First-principles data

compound  space group  system  functional  result
Zr-Ir-Li-Al compound ZrIrLiAl  F-43m  using the ZrIrCuAl cell parameters  r²SCAN  lowest optical phonon at the zone centre (negative if imaginary) 152.7 cm⁻¹
K2CdSnS4  I-42m  +1.5% biaxial strain in the (110) plane  GGA-PBEsol  lowest optical phonon at the zone centre (negative if imaginary) 64.15 cm⁻¹; mean electronic relative permittivity 5.075; long-wavelength refractive index (mean over directions) 2.253